DFT results

r²SCAN with HSE06 band edges run on lanthanum oxytelluride (La2O2Te) (space group I4/mmm, tetragonal), N replacing Te (N_Te), in the growth regime where the defect forms most readily finished: formation energy with the Fermi level at midgap = 2.15 eV
r²SCAN with HSE06 band edges run on Sr2P6O17 (space group P2_1, monoclinic), Sr interstitial (Sr_i), in the growth regime where the defect forms most readily (remark: further charges may be stable) finished: formation energy with the Fermi level at midgap = 4.37 eV